Computed values

K2Pd3S4 (Fddd) by r2SCAN -> formation energy -0.84 eV per atom